Calculated properties

tetragonal VPt<sub>6</sub>Sb (space group P4/mmm) by DFT (r2SCAN) → net magnetization 0.3 μB/atom